Computed values

With RPBE, we obtain for Ti substituting for Ni at the (110) twin boundary in MnP-type NiSi (one solute atom per 0.68 nm²) (remark: not checked against measurements) an E_seg,min (from a substitutional site in bulk NiSi, negative if bound) of -0.66 eV.